Computed values

With BEEF-vdW, we obtain for TaMo$_{3}$ [No. 123] a density of states within about 0.4 eV of the Fermi level of 0.556 states/eV per atom.

Calculations on F-site S (site 2 of 3) in Ba$_{2}$F$_{5}$ [No. 72] (1/20 substitution) with HSE06 hybrid DFT (remark: doubtful: it includes the strain energy of another functional's geometry) yield a substitution energy of -6.3 eV.

With r2SCAN+SOC, we obtain for a B1 thorium monocarbide(0 0 1) slab (5.3 Å thick film) a work function of 2.6 eV.

Calculations on potassium dichloroiodate [No. 15] with GGA-PBEsol yield a lattice constant a of 14.24 Å, a lattice constant b of 4.856 Å and a lattice constant c of 9.002 Å.

Calculations on a (100) surface slab of Ba$_{2}$SrS$_{3}$ (~11 Å thick ({110} of the parent cubic lattice), outermost Ba replaced by Ra) with r2SCAN meta-GGA yield an electron affinity of 1.6 eV.

Calculations on Pt-site Co (10-fold site) in Pt$_{8}$Al$_{21}$ [No. 88] (1/16 substitution) with GGA-PBEsol yield a density of states within about 0.4 eV of the Fermi level of 0.219 states/eV per atom.

Calculations on a Cu$_{3}$Al(11$\bar{2}$0) slab [No. 156] (4.0 Å thick film) with HISS (remark: doubtful: it includes the strain energy of another functional's geometry) yield a surface energy of 1.5 J/m2.

Calculations on a neutral Y antisite on the K site (site 2 of 2) in K$_{2}$YBiS$_{4}$ [No. 10] (cell size N$_{atoms}$ = 32) with r2SCAN meta-GGA (remark: doubtful) yield a net spin moment of the cell of 0.162 μB and a largest spin moment on one atom of 0.033 μB.